{"compound": "amorphous HfO2 with 6.7 OH/nm²", "system": "reaction OH* + toluidine → C7H8N* + H2O (toluidine = p-toluidine), cell footprint 1.19 nm², gas pressure set to 10 Pa", "method": "transition-state theory on r2SCAN+rVV10", "remark": "not checked against measurements; one patch of a glass that a learned potential made; with estimated vibrations", "Arrhenius activation energy of desorption of the gaseous product (250 °C) [eV]": 0.94, "log10 of the prefactor of desorption of the gaseous product in s⁻¹ (250 °C)": 16.6, "log10 of the rate constant of desorption of the gaseous product in s⁻¹ (250 °C)": 7.6}